Computed values

SrCuBiF in P4/nmm by r²SCAN (remark: doubtful) → lowest optical phonon at the zone centre (negative if imaginary) 45.30 cm⁻¹
NbAu₃ in P4/nmm, in the VAu₃ lattice by MACE-MPA-0 (machine-learned potential) (remark: doubtful: it relaxed to a cell whose proportions differ from the given one's by over 8%) → lowest optical phonon at the zone centre (negative if imaginary) 47.27 cm⁻¹